* single W atom on freestanding graphene with an alternating N/O-substituted divacancy of 4 rim atoms: HSE06+rVV10 on r2SCAN+rVV10 geometries (remark: not checked against measurements; assumes that the spin changes freely; leaving the opening costs more; a lower state that displaces an atom of the sheet isn't counted) activation energy for penetration of the sheet from its lowest-energy site 2.67 eV
* single Co atom on suspended single-layer InSe with one V_Se in the top face: HSE06+rVV10 on r2SCAN+rVV10 geometries (remark: not checked against measurements) activation energy for penetration of the sheet from its lowest-energy site 1.67 eV
* one Rh atom on free-standing monolayer GaSe with one Se vacancy in the upper face: r2SCAN+rVV10 (remark: not checked against measurements; leaving the opening costs more) activation energy for penetration of the sheet from its lowest-energy site 3.95 eV
* single W atom on freestanding pristine monolayer 1H-MoTe2: rev-vdW-DF2 on r2SCAN+rVV10 geometries (remark: not checked against measurements; assumes that the spin changes freely) activation energy for penetration of the sheet from its lowest-energy site 4.42 eV
* Ir single atom on freestanding 1H-MoS2 (monolayer) with a 21.8° tilt grain boundary of 5-7 dislocation cores and S-S bonds: HSE06+rVV10 on r2SCAN+rVV10 geometries (remark: not checked against measurements; the path didn't fully converge; assumes that the spin changes freely; leaving the opening costs more) activation energy for penetration of the sheet from its lowest-energy site 2.29 eV
* one Ir atom on free-standing pristine monolayer 1H-NbS2: r2SCAN+rVV10 on rev-vdW-DF2 geometries (remark: not checked against measurements; noisy, as this method makes the sheet falsely magnetic) activation energy for penetration of the sheet from its lowest-energy site 3.25 eV
* Cd atom adsorbed on divacancy-defective free-standing graphene: RPBE on r2SCAN+rVV10 geometries (remark: not checked against measurements) activation energy for penetration of the sheet from its lowest-energy site 1.40 eV
* Ti (single atom) / free-standing pristine 1L 1T-PtS2: r2SCAN+rVV10 (remark: not checked against measurements; may not be converged) activation energy for penetration of the sheet from its lowest-energy site 2.38 eV
* lone iridium adatom on suspended monolayer 1H-MoTe2 with a molybdenum monovacancy: RPBE on r2SCAN+rVV10 geometries (remark: not checked against measurements; leaving the opening costs more) activation energy for penetration of the sheet from its lowest-energy site 4.29 eV
* Al adatom on a free-standing 1H-MoTe2 monolayer with a V_Te2 column vacancy (top and bottom Te of the same column missing): rev-vdW-DF2 on r2SCAN+rVV10 geometries (remark: not checked against measurements; may not be converged; leaving the opening costs more) activation energy for penetration of the sheet from its lowest-energy site 0.95 eV
* lone tungsten atom on a free-standing one-layer 1T-PtS2 membrane with two S vacancies, one in each face and as near each other as possible: HSE06+rVV10 on r2SCAN+rVV10 geometries (remark: not checked against measurements; the empty opening is metastable; a lower state that displaces an atom of the sheet isn't counted) activation energy for penetration of the sheet from its lowest-energy site 0.43 eV
* single Ru atom on suspended single-layer InSe with one V_Se in the top face: r2SCAN+rVV10 (remark: not checked against measurements; assumes that the spin changes freely; leaving the opening costs more) activation energy for penetration of the sheet from its lowest-energy site 4.17 eV
* one niobium atom on an unsupported, defect-free monolayer of GaSe: HSE06+rVV10 on r2SCAN+rVV10 geometries (remark: not checked against measurements; the top is a crossing of two electronic states; the highest hop lies on one face, not in the crossing) activation energy for penetration of the sheet from its lowest-energy site 2.45 eV
* Ca (single atom) / free-standing pristine 1L 1T-SnS2: rev-vdW-DF2 on r2SCAN+rVV10 geometries (remark: not checked against measurements) activation energy for penetration of the sheet from its lowest-energy site 2.78 eV
* one cobalt atom on an unsupported, defect-free monolayer of GaSe: r2SCAN+rVV10 (remark: not checked against measurements) activation energy for penetration of the sheet from its lowest-energy site 1.68 eV
* single Mo atom on suspended single-layer InSe with one V_Se in the top face: r2SCAN+rVV10 (remark: not checked against measurements; the highest hop lies on one face, not in the crossing; leaving the opening costs more) activation energy for penetration of the sheet from its lowest-energy site 3.01 eV
* one Pt atom on free-standing monolayer 1H-MoTe2 with two Te vacancies, one in each face and as close as they can be: RPBE on r2SCAN+rVV10 geometries (remark: not checked against measurements; leaving the opening costs more) activation energy for penetration of the sheet from its lowest-energy site 0.97 eV
* single Ta atom on suspended single-layer InSe with one V_Se in the top face: RPBE on r2SCAN+rVV10 geometries (remark: not checked against measurements; may not be converged; a lower state that displaces an atom of the sheet isn't counted) activation energy for penetration of the sheet from its lowest-energy site 0.82 eV
* one molybdenum atom on an unsupported, defect-free monolayer of GaSe: HSE06+rVV10 on r2SCAN+rVV10 geometries (remark: not checked against measurements; the top is a crossing of two electronic states; assumes that the spin changes freely) activation energy for penetration of the sheet from its lowest-energy site 2.62 eV
* one Y atom on free-standing monolayer 1T-PtS2 with one S vacancy in the upper face: HSE06+rVV10 on r2SCAN+rVV10 geometries (remark: not checked against measurements) activation energy for penetration of the sheet from its lowest-energy site 2.16 eV
* single Mo atom on unsupported pristine trigonal-prismatic (1H) monolayer MoS2 at 6% equibiaxial tensile strain: r2SCAN+rVV10 (remark: not checked against measurements; may not be converged; assumes that the spin changes freely) activation energy for penetration of the sheet from its lowest-energy site 2.06 eV
* single Co atom on unsupported pristine trigonal-prismatic (1H) monolayer WSe2 at 2% equibiaxial tensile strain: rev-vdW-DF2 on r2SCAN+rVV10 geometries (remark: not checked against measurements) activation energy for penetration of the sheet from its lowest-energy site 0.89 eV
* single Cu atom on suspended single-layer GaSe with one V_Se in the top face: rev-vdW-DF2 on r2SCAN+rVV10 geometries (remark: not checked against measurements; leaving the opening costs more) activation energy for penetration of the sheet from its lowest-energy site 1.28 eV
* single Ta atom on freestanding pristine monolayer 1H-MoTe2: r2SCAN+rVV10 (remark: not checked against measurements; the top is a crossing of two electronic states; assumes that the spin changes freely) activation energy for penetration of the sheet from its lowest-energy site 4.40 eV